First-principles data

A neutral Ni-on-As antisite (Ni_As) in nickeline (nickel arsenide) (space group P6₃/mmc) (supercell size: 32 atoms) was studied in r2SCAN, where its density of states within about 0.4 eV of the Fermi level equals 0.578 states/eV per atom. A neutral C self-interstitial (Cᵢ) in CSi₃ (space group P-4m2) (supercell size: 32 atoms) was studied in PBE+D3, where its density of states within about 0.4 eV of the Fermi level equals 0.139 states/eV per atom. Within PBEsol, an As substitutional on C (As_C) (site 5 of 7) in Si₈C₇Ge (space group Pm) (x_As = 14.3%) is found to have a density of states within about 0.4 eV of the Fermi level of 0.106 states/eV per atom. Within PBE, Sn substituting for Al (next to 6 Al and 8 Ru) in Ru2Cu3Al5 (space group P4/mmm) (1 in 20) (remark: doubtful) is found to have a density of states within about 0.4 eV of the Fermi level of 0.305 states/eV per atom. Within LAK, a neutral W-on-Ti antisite (W_Ti) in WTiC₂ (space group R-3m) (supercell size: 28 atoms) is found to have a density of states within about 0.4 eV of the Fermi level of 0.323 states/eV per atom. A Pb substitutional on Ag (Pb_Ag) (11-fold site) in Ag₂CuSn (space group P2₁/m) (with 25% lead and -1.2% equibiaxial strain parallel to (001) in the ordered crystal's frame) was studied in PBE, where its density of states within about 0.4 eV of the Fermi level equals 0.328 states/eV per atom. Within PBE+D3(BJ), a neutral Te-on-Pt antisite (Te_Pt) in platinum ditelluride (PtTe₂) (space group P-3m1) (supercell size: 27 atoms) (remark: doubtful: the cell, or its vacuum, may be too small for this result) is found to have a density of states within about 0.4 eV of the Fermi level of 0.401 states/eV per atom. A S substitutional on C (S_C) in Si₂CGe (space group P3m1) (1 out of 9) was studied in PBE, where its density of states within about 0.4 eV of the Fermi level equals 0.196 states/eV per atom.